DFT results

Nb2In7C [R-3m]; r²SCAN; calculated density: 7.64 g/cm³; cohesion energy: 3.90 eV per atom; N(E$_F$): 0.36 per eV per atom
NaCd4P3 [R-3m]; r²SCAN; calculated density: 5.15 g/cm³; ΔE vs. competing phases: -5 meV atom⁻¹; cohesion energy: 2.21 eV per atom
hexagonal beryllium sulfide (BeS) [P6$_3$mc, #186]; rev-vdW-DF2; calculated density: 2.37 g/cm³; vs expt.: BeS (ZnS type, F-43m): density 2.36 g/cm³
trigonal Bi1 Nb1 O6 Si1 [P312, #149]; r2SCAN+rVV10; calculated density: 6.55 g/cm³; cohesion energy: 5.95 eV per atom
cubic N1 Ni3 Pb1 [Pm$\bar{3}$m, #221]; r²SCAN; calculated density: 10.94 g/cm³; cohesion energy: 4.19 eV per atom; N(E$_F$): 0.918 per eV per atom
MgZrCl6 [Fm-3m]; r²SCAN; calculated density: 2.23 g/cm³; ΔE vs. competing phases: 106 meV atom⁻¹; cohesion energy: 3.92 eV per atom
fluorite-type rhodium dihydride; GGA-PBEsol; calculated density: 8.73 g/cm³; N(E$_F$): 0.26 per eV per atom
Ca2SnS4 [Pnma]; r2SCAN+rVV10; calculated density: 2.94 g/cm³; ΔE vs. competing phases: 22 meV atom⁻¹; cohesion energy: 4.51 eV per atom; vs expt.: density 2.9256 g/cm³ (orthorhombic, calculated from X-ray cell)
hexagonal B1 S1 Ti2 [P6$_3$/mmc, #194]; r²SCAN; calculated density: 4.33 g/cm³; cohesion energy: 5.85 eV per atom; N(E$_F$): 0.526 per eV per atom
tetragonal Al1 Cu1 P4 Sn2 [I$\bar{4}$, #82]; r²SCAN; calculated density: 4.26 g/cm³; ΔE vs. competing phases: -4 meV atom⁻¹; cohesion energy: 3.72 eV per atom
tetragonal cesium tetraperoxotantalate (Cs$_3$Ta(O$_2$)$_4$) [I$\bar{4}$2m, #121]; r²SCAN; calculated density: 5.13 g/cm³; ΔE vs. competing phases: 94 meV atom⁻¹; cohesion energy: 4.30 eV per atom
trigonal Hf1 Mg1 N4 Nb2 [P$\bar{3}$m1, #164]; r²SCAN; calculated density: 8.57 g/cm³; cohesion energy: 6.50 eV per atom; N(E$_F$): 0.03 per eV per atom
hexagonal Li2 N1 Ni1 [P6/mmm, #191]; r²SCAN; calculated density: 3.36 g/cm³; ΔE vs. competing phases: 13 meV atom⁻¹; cohesion energy: 3.53 eV per atom
monoclinic S4 Si1 Zr1 [C2/m, #12]; vdW-DF-cx; calculated density: 3.03 g/cm³; ΔE vs. competing phases: 61 meV atom⁻¹
rhombohedral Na1 S2 Zr1 [R$\bar{3}$m, #166]; r²SCAN; calculated density: 3.73 g/cm³; ΔE vs. competing phases: 10 meV atom⁻¹; N(E$_F$): 0.38 per eV per atom
hexagonal molybdenum sulfide selenide (MoSeS) [P$\bar{6}$m2, #187]; r2SCAN+D4; calculated density: 5.90 g/cm³; ΔE vs. competing phases: 13 meV atom⁻¹